Computed values

[HSE06 ΔSCF on r²SCAN+rVV10 geometries] OH-terminated m-ZrO₂(-111) (4.5 bridging OH nm⁻²), O atom (bonded to H and C; donating an H bond to O) of intact adsorbed acetic acid, coverage 0.75 per nm² (remark: its lab check passed, but had no case like this; at best metastable, as a reacted form is lower; a bond of the surface opens): core-level O 1s binding energy (from the vacuum level of the adsorbate-free surface, calibrated to one measured line) = 537.61 eV, core-level O 1s binding-energy shift (relative to the substrate's own line) = 2.97 eV